DFT results

Formula & Space group & Method & Shear modulus [GPa] & Young's modulus E [GPa] \\
\hline
NaAlSi3As2 & R3m & r²SCAN & 29 & 74 \\
Ca4Cu3NiV4O16(OH)4 & P-1 & r²SCAN & 27 & 74 \\
YAlSe2S & Pnma & r²SCAN+rVV10 & 42 & 109 \\
Pb4MgSeS4 & C2/m & r²SCAN+rVV10 & 30 & 77 \\
ordered CuSn0.75Ge0.25 & P-6m2 & r²SCAN & 36 & 95 \\
CaMgMn2O4 & Cmmm & r²SCAN & 82 & 209 \\
W4B4Se11S & P-3m1 & r²SCAN+rVV10 & 31 & 76 \\
Sc5ZrN6 & C2/m & r²SCAN & 173 & 412 \\
(ClF2)(PF6) & P-1 & r²SCAN+rVV10 & 7 & 18 \\
Ge2SbTe2 & R3m & r²SCAN+rVV10 & 26 & 63 \\
FeSb2 & Pnnm & GGA-PBEsol & 84 & 205 \\
CaInSn & P63mc & r²SCAN & 22 & 56 \\
Mo7Si & Pm-3 & r²SCAN & 97 & 258 \\
RaZnCl2F2 & Cmc21 & r²SCAN & 10 & 28 \\
MoN2 & P-6m2 & r²SCAN & 218 & 541 \\
CaLa2Bi2HfO4 & Amm2 & r²SCAN & 18 & 48 \\
LuBiCl6 & R3 & GGA-PBEsol & 2 & 6 \\
LiIn2Al3S8 & Imm2 & r²SCAN+rVV10 & 33 & 86 \\
TiTa4B10 & P6/mmm & r²SCAN & 224 & 539 \\
NaBaMgGaSe2S2 & P-4 & r²SCAN & 18.4 & 47.8 \\
Sr2Rh & I4/m & r²SCAN & 14 & 37 \\
ZrI2 & Pmn21 & r²SCAN & 11 & 27 \\
SrLu3AlSiO9 & P21/c & r²SCAN & 74 & 185 \\
La2MgNS2 & P-3m1 & r²SCAN+rVV10 & 52 & 132 \\
Ba2CuBi & Fm-3m & r²SCAN+rVV10 & 16 & 40 \\
ordered Cs0.75Li0.25F & R-3c & r²SCAN+rVV10 & 13 & 33 \\
Ta2Re4B3 & Ima2 & r²SCAN+rVV10 & 164 & 426 \\
Cs2HfWB2O9 & P212121 & r²SCAN & 23 & 55 \\
Γ phase (Fe4Zn9) & - & r²SCAN & 52 & 135 \\
Cs2BiSb & P21 & r²SCAN+rVV10 & 5 & 13 \\
Ir6Sn5Bi & P-62m & r²SCAN & 62 & 166 \\
AlSi2Se6 & I-42d & r²SCAN+rVV10 & 13 & 33 \\